Simulation summary

trigonal Ge$_{3}$Si [P3m1, trigonal] by N12-SX -> calculated electronic band gap 0.8 eV
triclinic W$_{8}$TiTa [P-1, triclinic] by BEEF-vdW -> calculated electronic band gap 0.0 eV
hexagonal Ta$_{4}$SiC$_{2}$Sb [P-6m2, hexagonal] by DFT-HSE06 -> calculated electronic band gap 0.0 eV
rhombohedral FeV$_{3}$Nb$_{2}$ [R-3m, rhombohedral], +3% biaxial strain in the (0001) plane, other dimensions held by DFT-r2SCAN -> calculated electronic band gap 0.0 eV
PbSi2CGe2 [P3m1], +1% biaxial strain in the (11-20) plane by WC -> calculated electronic band gap 0.0 eV
trigonal Sn$_{3}$TaS$_{4}$Se$_{4}$ [P3m1, trigonal] by r²SCAN+D3(BJ) -> calculated electronic band gap 0.0 eV
cubic AlCo$_{2}$Ta [Fm-3m, cubic] by r²SCAN+SOC -> calculated electronic band gap 0.0 eV
TlI [Fm-3m] by DD-r²SCANH -> calculated electronic band gap 3.3 eV; vs observed: TlI (Cmcm): band gap 2.79 eV
tetragonal ZnPtAgTa [I-4m2, tetragonal], on the lattice of TaRhPtZn by DFT-PBEsol -> calculated electronic band gap 0.0 eV
tetragonal CuCaN [P4$_{2}$/mmc, tetragonal] by DFT-r2SCAN -> calculated electronic band gap 0.5 eV
tetragonal Ga$_{6}$TiMg [P4/mmm, tetragonal] by DFT-HSE06 -> calculated electronic band gap 0.0 eV
orthorhombic CuIrMoV [Pmmm, orthorhombic] by DFT-HSE06 -> calculated electronic band gap 0.0 eV
Ge3SeTe2 [P3m1], +2.4% biaxial strain in the (0001) plane by DFT-HSE06 -> calculated electronic band gap 0.9 eV
orthorhombic Cu$_{2}$AgNi$_{2}$Pd [Cmmm, orthorhombic] by HSE03 -> calculated electronic band gap 0.0 eV
tetragonal Al$_{3}$CuAs$_{2}$Se$_{2}$ [P-4m2, tetragonal] by LC-ωPBE -> calculated electronic band gap 6.7 eV
tetragonal Sc$_{2}$SbSe [P4/mmm, tetragonal] by HSEsol -> calculated electronic band gap 0.0 eV